We ran LC-ωPBE-D3(BJ)/SMD//B3LYP-D4 on the aqueous oxidation of the Si-Si bond of SiH2-SiH2 in the ring SiH2(SiH2)4 (a cluster model of amorphous silicon) by HO2⁻ (extra explicit H2O: 3, etchant: 1 mol/L, path: alternative to lowest found, mechanism: multistep oxidation) (remark: this method missed its lab check) and found that its Gibbs free energy barrier at 25 °C (largest rise from the reactants or any preceding minimum) is 79.9 kJ/mol.

When Na$_\text{i}$ migration in tetragonal GeO$_{2}$ (path: the lowest for long-range travel along one line, charge +1) is calculated with DFT (r2SCAN) (remark: not checked against measurements), the ΔP$_{min}$, lowest principal value of the transition-state elastic dipole tensor less the orientational average of the ground-state one (P > 0 for expansion) is -1.0 eV, the middle principal value of the elastic dipole difference between the transition state and the orientational average of the ground state, positive for expansion is 1.6 eV and the largest principal value of the saddle-point elastic dipole tensor relative to the orientationally averaged ground-state dipole tensor (positive for lattice expansion) is 1.6 eV.

We ran r²SCAN+rVV10 on yttrium-doped wurtzite GaN (8.33% of cation sites) ((0001) film, biaxial strain ε = +2%, one quasi-random cation arrangement in a Ga$_{44}$Y$_{4}$N$_{48}$ cell) (remark: this method missed its lab check) and found that its ε$_{∞}$,⊥ is 5.75 and its high-frequency dielectric constant parallel to the c axis is 5.76.

When an Ir dopant on a Ga site (IrGa) in CuAu-I ordered InGaAs$_{2}$ in No. 115 (total magnetic moment 0 μB for q = +2 and 1 μB for q = +1) is calculated with DFT (r2SCAN) (remark: one charge would lose its carrier to a band; such energies were too low in their lab check), the E$_{em}$^vert (e⁻ capture, initial q = +2) is 0.21 eV and the vertical photoionisation energy for hole release from charge state +2 is 0.09 eV.

We ran harmonic transition-state theory on optB88-vdW//rev-vdW-DF2 on SiICH$_{2}$CHCH$_{2}$* → CH$_{2}$CHCH$_{2}$* + SiI* on Si-terminated RhSi(011) (MnP-type, b < a < c) (remark: the same calculation in rev-vdW-DF2 missed its lab check on barriers) and found that its log10 of the forward rate constant in s⁻¹ at 200 °C is 5.0, its log10 of the forward rate constant in s⁻¹ at 300 °C is 6.7, its log10 of the forward rate constant in s⁻¹ at 400 °C is 7.8 and its log10(k$_{rev}$/s⁻¹) at 300 °C, per site at unit coverages is 7.8.

When cubic SiC (3C, F-43m) doped with 7.6×10²⁰ cm⁻³ N (1.56% of the C sites) (regularly spaced neutral dopants, constrained to the pristine r2SCAN cell, no SO coupling) is calculated with TASK on r²SCAN geometries (remark: not checked against measurements), the n/N$_{D}$ is 1.

We ran hybrid DFT (HSE06) on the H-vacancy pair (H$_\text{i}$–V$_\text{Ge}$) in Ge (total magnetic moment 0 μB for q = -1 and 1 μB for q = -2) (remark: the spin is unsure; such barriers missed their lab check, and real ones can be far lower) and found that its Marcus barrier for electron capture in charge state -1 is 0.43 eV.

When W4 cluster on Ta(110) (lowest-energy structure found, unreacted with the surface) is calculated with DFT-PBEsol (remark: the same calculation in r2SCAN+rVV10 missed its lab check), the E$_{b}$/n relative to isolated adatoms (positive = attractive) is 0.69 eV, the E_(N−1) + E$_{1}$ − E$_{N}$ (adsorbed clusters and isolated adatom) is 1.25 eV, the E/atom above the bulk metal is 1.21 eV, the energy released per atom on forming the adsorbed cluster from free gas-phase atoms (positive if exothermic) is 7.93 eV and the E_2 + E_2 − E$_{N}$ (adsorbed clusters, N the total number of atoms) is 1.64 eV.